DFT results

We ran r²SCAN on a neutral vacancy on the O sublattice (V_{O}) in pyrochlore dysprosium stannate (O-rich regime) and found that its ΔE_f is 4.2 eV.